Calculated properties

Task: estimate the HSE06 hybrid DFT result for Al$_{2}$GeTe in I-42d.
Answer: calculated lowest direct bandgap 1.64 eV, calculated density 3.94 g/cm3 and energy above the convex hull of competing phases -1 meV atom⁻¹

Q: What does PET-MAD, in a cluster expansion on structures that the potential relaxed and DFT didn't give for Ti4WN4 in I4/m (pair: Ti W) (remark: or higher)?
A: The temperature of complete disorder from a cluster expansion fitted to a machine-learned potential is 4000 K.

Task: estimate the HSEsol result for Li2SnTeO6 in Pnn2.
Answer: net spin moment 0.00 μB per atom

Q: What does r2SCAN meta-GGA give for the (010) surface of K2AgAu in Cmcm?
A: The work function is 2.06 eV.